Computed values

baddeleyite-type HfO2, hafnium-site aluminum (Al_Hf), spin magnetic moments of 1 and 0 μB in charge states 0 and -1, respectively
functional: r²SCAN
remark: the same atoms are lower as another defect; the host also self-traps holes; such energies were too low in their lab check
vertical optical transition energy for hole ionization at q = 0: 1.16 eV